compound	symmetry	system	functional	remark	result
amorphous In-Ga-Zn oxide (In:Ga:Zn = 5:1:3)	-	O atom (bonded to 3 In and 1 Zn; to 3 In without the defect; 3.58 Å from the defect) at interstitial H (charge -1; as H on metal; nearest metals Zn at 1.7 Å, In at 1.9 Å, In at 2.9 Å, Zn at 3.1 Å and In at 3.5 Å)	r2SCAN meta-GGA	such values missed their lab check; a learned potential made the glass; usually not the lowest form at this charge; includes a lasting rearrangement of the glass	quadrupole coupling C_Q of ¹⁷O 3.54 MHz; field-gradient asymmetry η 0.84
bulk crystalline ZnCl2	Pna21	etch reaction ZnCl2(s) + 2 HCOOH(g) → Zn(HCOO)2(g) + 2 HCl(g)	HSE06-D3(BJ)//r2SCAN+rVV10	only r2SCAN+rVV10 has a lab check's verdict	overall reaction energy per atom removed 2.56 eV
bare Ru(0001)	-	reaction SiH2(NEt2)2 → SiH(NEt2)2* + H* (SiH2(NEt2)2 = bis(diethylamino)silane) at a full inhibitor layer of (dimethylamino)trimethylsilane (bound by SiMe3(NMe2) → SiC5H14N* + ½ H2; 1.9 per nm²), less one molecule per cell,, 1.57 nm² cell	r2SCAN+rVV10	not checked against measurements; the inhibitors move aside, over an unknown barrier	transition-state energy (relative to the separated reactants) -3.84 eV; activation barrier (from the adsorbed state) 0.02 eV; reaction energy (from the separated reactants to the adsorbed products) -3.93 eV
monoclinic hafnium dioxide	-	Fe_{Hf}, charge -2, spin 2, about C1 symmetry, nucleus: Hf with 7 O at 1.96 to 2.29 Å, 3.85 Å from the atom with the most spin	DD-PBE0 on HSE06 geometries	hardly checked against measurements for such a metal; the isotropic part lacks core polarization	isotropic ¹⁷⁷Hf hyperfine coupling a 2.76 MHz; axial ¹⁷⁷Hf hyperfine coupling b (A∥ = a + 2b) 0.15 MHz
amorphous oxide with a metal composition of In:Ga:Zn = 3:2:1	-	Zn atom (bonded to 4 O; to 5 O without the defect; 2.89 Å from the defect) at an O vacancy (charge 0; the missing O was bonded to 2 In and 1 Zn; nearest metals In at 1.6 Å, In at 2.3 Å, Ga at 2.8 Å, Zn at 2.9 Å and Ga at 3.4 Å)	r2SCAN meta-GGA	not checked against measurements; a learned potential made the glass; with the core hole its sign may differ	initial-state Zn 1s binding-energy shift (relative to its element's mean in the defect-free film) 0.24 eV; initial-state Zn 1s binding-energy shift (relative to the same atom without the defect) 0.87 eV
(In, Nb) co-doped monoclinic ZrO2 (P21/c) with 6.25% In and 6.25% Nb on the cation sites	-	σ = 0, single SQS configuration, Zr28In2Nb2O64	r2SCAN+rVV10	-	mean static permittivity (at fixed strain) 20.6; lowest principal static permittivity (at fixed strain) 16.5; middle principal static permittivity (at fixed strain) 21.9; highest principal static permittivity (at fixed strain) 23.4
germanium	-	P_{Ge}	r2SCAN meta-GGA	-	Bader charge of the P atom (defect charge +1) -0.61 e
antiphase boundary on (0 0 1) with displacement vector 1/2[1 0 0] in fluorite NiSi2	-	-	r2SCAN meta-GGA	not checked against measurements	antiphase boundary energy 1.141 J/m²
the aqueous equilibrium [Fe(H2O)6]²⁺ + NH2OH ⇌ [Fe(NH2OH)(H2O)5]²⁺ + H2O	-	ligand, in any protonation state: hydroxylamine	r2SCAN-D4/SMD//B3LYP-D4 with no outer waters	the same calculation in ωB97M-V/SMD missed its lab check; the method's mean absolute error on like measurements is 8.8 log units	log10 of the binding constant at 25 °C 2.5
gaseous AlH(vinyl)⁺	-	singlet, cation of: hydrido(vinyl)aluminium	ωB97X-D3(BJ)	-	zero-point energy 1.323 eV; lowest harmonic wavenumber 175 cm-1; highest harmonic wavenumber 3234 cm-1
O2_ads → 2 O_ads on MoSi2(112) (tetragonal, Si-terminated, O precoverage 7.3 nm⁻²)	-	surface cell area 1.24 nm²	harmonic transition-state theory on rev-vdW-DF2	this method missed its lab check on clean surfaces' barriers; the surface itself rearranges; the layer rearranges into a lower form than its reference; an adsorbed state may be short-lived; it may split as it lands; the layer has a lower arrangement that the search missed; counts from the reactant's rearranged layer; the top may be too high, as its layer is in a higher form than the reactant's; may include a further rebuilding of the surface	log10 of the forward rate constant in s⁻¹ (200 °C) 7.7; log10 of the forward rate constant in s⁻¹ (300 °C) 8.7; log10 of the forward rate constant in s⁻¹ (400 °C) 9.4
F_O defect in a-In-Zn-O (In/Zn = 1/1)	-	site-averaged	HSE06 (relaxed in HSE06)	a learned potential made the glass; not checked against measurements	reaction energy of filling the O vacancy (negative if favourable) (from ½F2, charge +2 when empty and +1 when filled, Fermi level at the conduction band minimum) -4.25 eV
gas-phase dissociative ionization e⁻ + BH(NEt2) → BH + NEt2⁺ (rearranged) + 2 e⁻	-	-	r2SCAN-D4//ωB97X-D3(BJ)	not checked against measurements	thermochemical threshold energy at 0 K 10.14 eV
gas-phase reaction InH2(OiPr) → InH(OiPr) + H	-	-	r2SCAN-D4//PBE0-D3(BJ)	not checked against measurements	bond dissociation enthalpy at 298 K 275.3 kJ/mol
H⁻ + GeHCl2⁺ ion-pair channel of gas-phase GeH2Cl2 under electron impact	-	-	r2SCAN-D4//ωB97X-D3(BJ)	not checked against measurements	thermochemical threshold energy at 0 K 10.87 eV
wurtzite AlN with Mg on 25% of the cation sites and Ta on 12.5% of the cation sites	-	(0001) film at +3% biaxial strain, one quasi-random Al30Mg12Ta6N48 cell	DFT-LDA	not checked against measurements	longitudinal sound speed along c at open circuit 6.98 km/s
H on O's site in a stack of monoclinic HfO2(010) between Mo(110) electrodes	-	1.8 Å from the terminating plane of the electrode at interface 1, local bonding 2 Hf + 2 Mo, density per area 9.4×10¹³ cm⁻²	HSE06 hybrid DFT	one site in one model; the defect moves or rebonds away from this site	number of Bader electrons that the electrode gains from the defect 0.51; Bader charge of the H atom -0.62 e
amorphous oxide with a metal composition of In:Ga:Zn = 3:1:1	-	O atom (bonded to 3 In and 1 Zn at 1.97 to 2.51 Å), quenched structure 1, no defects	LAK on r2SCAN geometries	such values missed their lab check; a learned potential made the glass; the sign means little, as η is near 1	quadrupole coupling C_Q of ¹⁷O -2.22 MHz
polar Pca2₁ ZrO2 containing Ni on 3.12% of cation sites together with compensating O-site vacancies on 1.56% of O sites	-	cell relaxed to zero stress, single Zr31NiO63 SQS, lowest-energy polarization inversion path found with no imposed uniformity, 32 f.u.	r2SCAN+rVV10	not checked against measurements; its saddle is one of uniform reversal	switching barrier 31.3 meV per formula unit
decomposition step of surface-bound cyclic CCCH2CHCCHCH2CH to cyclic CCCH2CHCCCH2CH plus adsorbed H on Ir(111)	-	-	rev-vdW-DF2	-	C-H distance in the transition state (breaking bond) 1.41 Å; magnitude of the transition state's imaginary frequency (rigid slab) 668 cm-1; net Bader charge on the adsorbate in the transition state -0.59 e; zero-point correction to the forward barrier -0.12 eV
decomposition of surface-bound N2H4 to 2 surface-bound NH2 fragments on the Mo(111) facet	-	-	r2SCAN+rVV10//rev-vdW-DF2	not checked against measurements	reaction energy (each species adsorbed separately) -3.10 eV
gas-phase reaction BiMe2Ph → BiMe2 + Ph	-	-	a collision-limit estimate on CCSD(T)//PBE0-D3(BJ)	not checked against measurements	log10 of an upper bound on the high-pressure rate constant in s⁻¹ (200 °C) -9.7; log10 of an upper bound on the high-pressure rate constant in s⁻¹ (300 °C) -4.7; log10 of an upper bound on the high-pressure rate constant in s⁻¹ (400 °C) -1.2
otherwise H-terminated 4H-SiC(000-1)	-	reaction SiH3* + H* → SiH2* + H2(g) (elimination from an adsorbed fragment; the group's H leaves with the other site's H) at two neighbouring top atoms (C-SiH3 and C-H), 0.98 nm² supercell	HSE06-D3(BJ)//r2SCAN+rVV10 with a ωB97M-V cluster correction	not checked against measurements	activation barrier 3.96 eV; reverse barrier (from the adsorbed products) 1.98 eV
a-Si3N4 surface bearing 4.3 NH2 groups and 4.3 NH groups per nm²	-	reaction [C2H3O2]* + Ru(PhEt)(Et-chd) → [C2H3O2]Ru(PhEt)* + Et-chd (Ru(PhEt)(Et-chd) = (1-ethyl-1,4-cyclohexadiene)(ethylbenzene)ruthenium) at a full inhibitor layer of acetic acid (bound by AcOH + NH2* → C2H3O2* + NH3; 4.3 per nm²), at a gas pressure of 10 Pa, in a 1.16 nm² simulation cell	transition-state theory on HSE06-D3(BJ)//r2SCAN+rVV10	not checked against measurements; crowded by its periodic images; from a constrained structure, not a true saddle; its edge-sharing tetrahedra may be unusually reactive; one patch of a glass that a learned potential made; the products lie above the transition state; the slab has a lower form; with estimated vibrations	log10 of the net rate per site in s⁻¹, ignoring competing reactions (150 °C) -20.4; log10 of the net rate per site in s⁻¹, ignoring competing reactions (250 °C) -16.4; log10 of the net rate per site in s⁻¹, ignoring competing reactions (350 °C) -13.7